{"formula": "Al₆BGaN₈", "sg": "No. 115", "xc": "PBEsol", "V/N [Å3/atom]": 9.9}
{"formula": "SnTi₃", "sg": "No. 221", "case": "+1.6% biaxial strain in the (001) plane", "xc": "r2SCAN+SOC", "V/N [Å3/atom]": 18.0}